{"compound": "HfO2 on Ge(001)", "system": "added F atom (bonded to 1 Ge at 1.72 Å; 0.9 Å into the amorphous HfO2 from the interface) at a Ge dangling bond (backed by two Ge and one O) with added F (charge 0; 0.2 Å into the amorphous HfO2 from the interface) in a stack", "method": "HSE", "remark": "one small model of the interface", "q_F (IAO, ground state) [e]": -0.49}
{"compound": "monoclinic Ga2O3", "system": "Sr incorporated on the Ga sublattice (Sr_Ga), Ga sublattice position coordinated by 6 O atoms, mean separation 2.00 Å, total spin magnetization 1 μB (charge state +2), 2 μB (charge state +1)", "method": "DD-r2SCAN", "remark": "the same atoms are lower as another defect; the spin is unsure; may be a broken-symmetry spin state", "(2+/+) CTL above the VBM [eV]": 0.92, "(2+/+) CTL below the CBM [eV]": 4.62}
{"compound": "CH3OH* → CH3O* + H* on Ir(211) precovered with 1.8 CH2CHCH2/nm²", "system": "surface cell area 1.09 nm²", "method": "optB88-vdW//rev-vdW-DF2", "remark": "the same calculation in rev-vdW-DF2 missed its lab check on clean surfaces' barriers", "forward barrier Ea,fwd, referenced to the adsorbed reactant [eV]": 0.45, "Ea,rev (from separately adsorbed products) [eV]": 1.21, "change in transition-state energy from the clean surface, with both energies relative to the gas [eV]": 0.02}
{"compound": "diffusion of the interstitial C along the coincidence interface of tetragonal MoSi2(110) with N-terminated wurtzite AlN(000-1)", "system": "domain-matched at 4:9 surface unit cells, 0.1° twist, AlN carrying strains of -2.8% and -3.1%", "method": "GGA-PBEsol", "remark": "the same calculation in r2SCAN missed its lab check; an idealized interface", "defect segregation energy, E_seg, from the MoSi2 bulk to the boundary (negative for attraction) [eV]": -3.34}
{"compound": "dangling bond of Si3≡Si• type near the Si(001)/HfSiO4 interface", "system": "0.5 Å into the Si from interface 2, the lower (001) face of Si against HfSiO4, total charge 0, reaction: Si-H + H′2 → Si-H′ + HH′", "method": "HISS + transition-state theory with a kT/h prefactor", "remark": "one path at one site in one model; the same calculation in HSE06 missed its lab check", "order of magnitude, log10(k/s⁻¹), of the forward rate with zero-point vibrational energy correction at 125 °C": -20.0, "order of magnitude, log10(k/s⁻¹), of the forward rate with zero-point vibrational energy correction at 400 °C": -6.3, "common logarithm of the zero-point-corrected back-reaction rate in s⁻¹ at 125 °C": -20.5, "common logarithm of the zero-point-corrected back-reaction rate in s⁻¹ at 400 °C": -6.6}
{"compound": "interstitial C at the coincidence interface of B20 CoSi(001) with TiN(001)", "system": "one solute per 0.77 nm² of interface, lattice-matched at 4:9 surface cells with a 0° twist, mismatch strain of -2.4% and -2.4% taken up by TiN", "method": "GGA-PBEsol", "remark": "the same calculation in r2SCAN missed its lab check; an idealized interface, with no sites tried inside the TiN; the interface was relaxed in a higher electronic state", "Rice-Wang change in work of separation per solute atom, solute on the TiN fracture surface (negative if embrittling) [eV]": 1.26}
{"compound": "amorphous indium-zinc oxide (5:1 In:Zn)", "system": "O atom (neighbours Zn at 1.95 Å (which has 4 O), In at 2.14 Å (6 O), In at 2.15 Å (5 O), In at 2.47 Å (6 O)), no defects, quench #1, broadening = 1 eV, energy calibrated to expt. ZnO peak", "method": "r2SCAN with a full core hole", "remark": "not checked against measurements; a learned potential made the glass", "absolute height of the 1st of 3 peaks in the oxygen K-edge absorption spectrum [Mb]": 1.05, "peak absorption cross section at the oxygen K edge (2nd peak out of 3) [Mb]": 0.64, "O K-edge absorption cross section at the 3rd of 3 peaks [Mb]": 0.65}
{"compound": "GaN", "system": "complex of In incorporated on the Ga sublattice and a Ga-site vacancy (In_Ga–V_Ga), total magnetic moment 1 μB for q = -2 and 0 μB for q = -3", "method": "DD-r2SCAN + one-dimensional multiphonon theory with HSE06 coupling", "remark": "such values missed their lab check badly, and real capture can be far faster", "direct multiphonon electron capture cross-section at 300 K, charge state -2 [cm²]": 2.5e-20}
{"compound": "reaction Si(CH3)2(OSiH3)(CH2CH2CF3) + H3PO4 → Si(CH3)2(CH2CH2CF3)(OP(O)(OH)2) + SiH3(OH) in aqueous solution", "system": "1 M in pure H2O, no dissociation, no explicit solvent waters", "method": "DLPNO-CCSD(T)/CBS//B3LYP-D4 plus ωB97M-V/SMD solvation", "remark": "checked against only a few measurements", "Gibbs free energy change for the reaction at 25 °C [kJ mol⁻¹]": 5.3}
{"compound": "AlH(CH3)2* ⟶ AlH(CH3)* + CH3* on Al-terminated θ-CuAl2(001) with an hfac areal density of 2.2 per nm²", "system": "1.83 nm² cell, hfac: hexafluoroacetylacetonate", "method": "RPBE//rev-vdW-DF2", "remark": "counts from the reactant's rearranged layer; the search may have missed a lower arrangement of the layer; the clean surface's cell may differ in width", "change in transition-state energy from the clean surface, with both energies relative to the gas [eV]": 0.76}
{"compound": "single Ag atom adsorbed on the pristine β-Si3N4(0001) surface", "method": "GGA-PBEsol", "remark": "the same calculation in r2SCAN+rVV10 missed its lab check on barriers; it lies within the top layers, so is no ordinary adatom; the surface is metastable, as it has a lower form", "adatom migration barrier for hopping in the most favourable direction [eV]": 0.873}
{"compound": "monoclinic (P21/c) HfO2 with Y on 3.12% of the cation sites and F on 1.56% of the anion sites", "system": "stress-free, one quasi-random Hf31YO63F cell", "method": "LDA", "average low-frequency dielectric constant at constant strain": 17.3, "lowest principal low-frequency permittivity at constant strain, electronic plus ionic": 14.2, "second-largest principal static permittivity at constant strain": 18.0, "ε_max^S (static, largest principal value)": 19.7}
{"compound": "interstitially incorporated Ni in amorphous WO3", "system": "charge state q = +2, arithmetic mean over cells", "method": "HSE06 on r2SCAN geometries", "remark": "not checked against measurements; a learned potential made the glass", "Em (10 Å, from lowest-energy site) [eV]": 1.89}
{"compound": "amorphous SiO2 with 4.1 OH per nm²", "system": "band of the Si-O stretch of O bonded to Ru and Si (the higher in wavenumber of 2 such; one mode per cell) at the reacting site after the step O-H* + O-Ru(EtCp)* → (O)2Ru* + EtCpH (earlier: Ru(EtCp)(dmpd) binds at O-H and loses dmpd as Hdmpd; dmpd = 2,4-dimethylpentadienyl), 1.5 nm² cell", "method": "GGA-PBEsol", "remark": "such values missed their lab check in r2SCAN+rVV10; one small patch, and a learned potential made the glass; the product may have lower forms", "harmonic frequency [cm⁻¹]": 991}
{"compound": "ordered Ga0.5Al0.5Sb", "space_group": "P-4m2", "system": "Pb incorporated on the Ga sublattice (Pb_Ga), chemically ordered alloy", "method": "DD-RSH-CAM", "minimum Pb–Sb interatomic distance in charge state +1 [Å]": 2.84, "Pb displacement from the ideal lattice site, charge state +1 [Å]": 0.02, "minimum Pb–Sb interatomic distance in charge state 0 [Å]": 2.91, "Pb displacement from the ideal lattice site, charge state 0 [Å]": 0.10, "minimum Pb–Sb interatomic distance in charge state -1 [Å]": 2.97, "Pb displacement from the ideal lattice site, charge state -1 [Å]": 0.60}
{"compound": "amorphous indium gallium zinc oxide with an atomic ratio of In:Ga:Zn = 2:3:1", "system": "In atom (bonded to 5 O at 2.04 to 2.27 Å), defect-free quenched configuration #6", "method": "r²SCAN", "remark": "such values missed their lab check, which had only other elements; a learned potential made the glass", "¹¹⁵In nuclear quadrupole coupling constant (C_Q) [MHz]": -296, "asymmetry parameter η of the electric field gradient tensor": 0.60}
{"compound": "Ru2Al3", "space_group": "I4/mmm", "system": "free-standing (001) nanofilm (thickness 2.14 nm), 15-atomic-layer slab, both surfaces Al-terminated, unrelaxed spacing of 1.26 Å to the subsurface Ru layer, T = 300 K, transport along [110]", "method": "r²SCAN", "remark": "not checked against measurements", "ballistic conductance per unit width for a Fermi level shift of -0.2 eV [G₀/nm]": 15.5, "ballistic conductance per unit width for a Fermi level shift of -0.1 eV [G₀/nm]": 14.5, "ballistic conductance per unit width for a Fermi level shift of +0.1 eV [G₀/nm]": 12.7, "ballistic conductance per unit width for a Fermi level shift of +0.2 eV [G₀/nm]": 11.9}
{"compound": "amorphous indium-gallium oxide (1:1 In:Ga)", "system": "In atom (bonded to 6 O at 2.10 to 2.24 Å), defect-free quenched configuration #8", "method": "r²SCAN", "remark": "such values missed their lab check, which had only other elements; a learned potential made the glass", "¹¹⁵In nuclear quadrupole coupling constant (C_Q) [MHz]": -103, "asymmetry parameter η of the electric field gradient tensor": 0.08}
{"compound": "one nitrogen atom introduced into the amorphous W64B20N16 structure", "system": "averaged over supercells, most stable site in each", "method": "r²SCAN", "remark": "a most stable site has a host atom moved to another place, and a lower one may have been missed; a learned potential made the glass", "first-neighbour distance of N [Å]": 2.04, "N coordination number": 5}
{"compound": "wurtzite AlN with Be on 16.7% of the cation sites and Sn on 16.7% of the cation sites", "system": "stress-free, one quasi-random Al32Be8Sn8N48 cell, uniform polarization reversal through the layered hexagonal structure", "method": "HSE06 on r2SCAN+rVV10 geometries", "theoretical E_gap (at the transition state) [eV]": 2.19}
{"compound": "hexagonal BN", "system": "complex of a B-on-N antisite and Si incorporated on the B sublattice (B_N–Si_B), at the measured lattice, charge +1, atom: Si with 3 N at 1.70 to 1.92 Å and 1 B at 1.85 Å, part of the defect", "method": "r²SCAN", "Si Bader charge q (ground state) [e]": 2.78}
{"compound": "ordered In0.25Al0.75As", "space_group": "P-43m", "system": "S incorporated on the As sublattice (S_As), ordered alloy, chemical potentials referenced to the elemental phases", "method": "HSE", "remark": "not checked against measurements", "defect formation energy E^f for a mid-gap Fermi level [eV]": -0.37, "defect charge state q (EF at midgap) [e]": 1, "formation energy at the VBM for charge state +1 [eV]": -1.44, "formation energy at the VBM for charge state -1 [eV]": 2.72}
{"compound": "amorphous indium-zinc oxide (1:3 In:Zn)", "system": "O atom (bonded to 1 In and 3 Zn; 3.17 Å from the defect) at an O vacancy holding one H (charge -1; as H on metal; the missing O was bonded to 2 In and 2 Zn; nearest metals Zn at 1.9 Å, In at 1.9 Å, Zn at 2.1 Å, In at 2.4 Å and Zn at 2.7 Å)", "method": "r²SCAN", "remark": "such values missed their lab check; a learned potential made the glass; it may ionize in a larger cell; metals trap two of the electrons, and in HSE06 such forms are almost never as stable as charge +1", "¹⁷O QCC (C_Q) [MHz]": 1.29, "asymmetry parameter η of the electric field gradient tensor": 0.65}
{"compound": "adatom of vanadium on free-standing monolayer 2H-MoS2", "method": "HSE", "remark": "a hybrid suits the metal reservoir poorly; not checked against measurements", "E_form (neutral, bcc V reference) [eV]": 1.97}